First-principles data

PdBaO3 [#185] by r2SCAN -> V/N 15.1 Å3/atom
Sr6BiFeB6O18 [#148] by r²SCAN+U -> magnetic moment 0.16 Bohr magnetons per atom
HfRb2BrCl5 [#107] by HSE06 -> calculated minimum vertical gap between the valence and conduction bands 4.90 eV, calculated energy gap including spin-orbit interaction 4.71 eV, calculated minimum vertical band gap in the presence of SOC 4.71 eV
Cu9LaSr2 [#166] by r2SCAN -> imaginary part of the interband dielectric function at 3 eV 8.5, imaginary part of the interband dielectric function at 5 eV 5.7
WSc [#129] by r2SCAN -> 3d-projected electron count per Sc site in the occupied bands 1.8, barycentre of the filled part of the Sc 3d band referenced to the Fermi energy -1.30 eV, 5d-projected electron count per W site in the occupied bands 5.1, barycentre of the filled part of the W 5d band referenced to the Fermi energy -2.11 eV
IrLaGeSi2 [#107] by r2SCAN -> lightness in the CIE L*a*b* color space 77, redness (a*) 3, CIELAB b* 2, C*ab 4
C4H8N4 [#14] by r²SCAN+rVV10 -> calculated minimum vertical gap between the valence and conduction bands 5.23 eV
beta-Sn4Ir by r2SCAN -> 5d-projected electron count per Ir site in the occupied bands 8.2, barycentre of the filled part of the Ir 5d band referenced to the Fermi energy -2.88 eV, 5s-projected electron count per Sn site in the occupied bands 1.5, barycentre of the filled part of the Sn 5s band referenced to the Fermi energy -7.08 eV, 5p-projected electron count per Sn site in the occupied bands 2.4, barycentre of the filled part of the Sn 5p band referenced to the Fermi energy -3.44 eV
Ca7Ba6 [#166] by r2SCAN -> minimum Ca–Ca interatomic distance 3.86 angstrom, minimum Ba–Ba interatomic distance 4.02 angstrom, nearest-neighbour bond length d(Ba–Ca) 4.28 angstrom
SnBa3As4 [#62] by r²SCAN+rVV10 -> me* 0.86 mₑ
GaPSe4 [#82] by r²SCAN+rVV10 -> valence-band hole effective mass within the ab plane 0.90 mₑ, hole effective mass along the c axis 0.63 mₑ
Pd3Ca2 [#71] by r2SCAN -> plasma energy ħω_p 3.71 eV, RMS Fermi velocity 6.01 ×10⁵ m/s, ρ0 × λ 22.8 ×10⁻¹⁶ Ω m², minimum plasma frequency 3.09 eV, Drude plasma energy (maximum over directions) 4.09 eV, product of bulk resistivity and mean free path (ρ0λ) along the optimal axis 19.1 ×10⁻¹⁶ Ω m²
PdSiSeS2 [#12] by r²SCAN+rVV10 -> conduction-band density-of-states effective mass 1.1 mₑ, NC (300 K) 2.9e+19 per cm³, splitting between the lowest and second-lowest conduction bands 0.25 eV, mh* 2.1 mₑ, effective hole mass for density of states calculations 2.7 mₑ, effective density of states in the valence band at room temperature 1.1e+20 per cm³
C21H15F2NO [#4] by r²SCAN+rVV10 -> average Bader volume per C atom 10.1 Å³, average Bader volume per H atom 6.5 Å³, average Bader volume per O atom 14.3 Å³, average Bader volume per N atom 15.9 Å³, average Bader volume per F atom 14.8 Å³
Y4GeSbTe2 [P2/m] by r²SCAN+rVV10 (remark: metallic, and in good metals electrons carry most of the heat) -> B/G 1.57, longitudinal wave speed cL 4.57 km s⁻¹, S-wave velocity VS 2.68 km s⁻¹, mean acoustic wave velocity 2.97 km s⁻¹, Debye temperature 290 K, minimum lattice thermal conductivity κ_min 0.59 W/m-K
Al2GaV [#119] by r2SCAN -> V/N 14.3 Å3/atom
Au2AgPt3 [#164] by r2SCAN -> plasma energy ħω_p 6.81 eV, RMS Fermi velocity 8.15 ×10⁵ m/s, ρ0 × λ 8.81 ×10⁻¹⁶ Ω m², minimum plasma frequency 5.21 eV, Drude plasma energy (maximum over directions) 7.48 eV, product of bulk resistivity and mean free path (ρ0λ) along the optimal axis 7.19 ×10⁻¹⁶ Ω m²
Al2CoSi2 [#12] by r2SCAN -> second-order elastic constant C44 62.5 GPa, second-order elastic constant C55 77.5 GPa, second-order elastic constant C66 44.9 GPa, second-order elastic constant C15 -11.3 GPa, second-order elastic constant C25 -3.2 GPa, second-order elastic constant C35 -21.5 GPa
CeCoSi [P4/nmm] by r2SCAN -> nearest-neighbour bond length d(Co–Si) 2.33 angstrom, nearest-neighbour bond length d(Ce–Co) 2.96 angstrom
C18H14Cl2N2O2 [#2] by r²SCAN+rVV10 -> conduction-band density-of-states effective mass 5.3 mₑ, NC (300 K) 3.1e+20 per cm³, splitting between the lowest and second-lowest conduction bands 0.06 eV, mh* 12 mₑ, effective hole mass for density of states calculations 8.2 mₑ, effective density of states in the valence band at room temperature 5.9e+20 per cm³
MgCa4F10 [#87] by r2SCAN -> rate of change of the band gap with pressure 64.7 meV/GPa, calculated derivative of the band gap with respect to ln V -6.10 eV, calculated dE_g^dir/d ln V -6.36 eV, inverse volume compressibility 94.2 GPa
CrFr2F5 [#123] by r²SCAN+U -> average Bader volume per Fr atom 38.2 Å³, average Bader volume per Cr atom 7.5 Å³, average Bader volume per F atom 15.2 Å³
CeSi [#62] by r2SCAN -> ΔHf -0.74 eV/atom
RaY2Si3O10 [P21/m] by r2SCAN -> ΔHf -3.43 eV/atom